Calculations on the protolytic elimination of HCl from SnCl$_{2}$ + CH$_{3}$CH$_{2}$OH to form Sn(CH$_{3}$CH$_{2}$O)Cl in the gas phase with ωB97X-D3(BJ) yield a bond length r(Sn–Cl) (reactant 1, reacting bond) of 2.35 Å, a Mayer bond order in reactant 1 of the Sn–Cl bond involved in the reaction of 1.01, a q$_{Hirshfeld}$(Sn) in the first reactant of 0.49 e, a length of the reacting H–O bond in the second reactant of 0.96 Å and a BO_Mayer(H–O) of the reacting bond in reactant 2 of 0.98.

With ωB97X-D3(BJ), we obtain for the gas-phase insertion reaction of GeH$_{2}$ with SnCl$_{2}$ giving Sn(GeH$_{2}$Cl)Cl a bond length r(Sn–Cl) (reactant 1, reacting bond) of 2.35 Å, a Mayer bond order in reactant 1 of the Sn–Cl bond involved in the reaction of 1.01 and a q$_{Hirshfeld}$(Sn) in the first reactant of 0.49 e.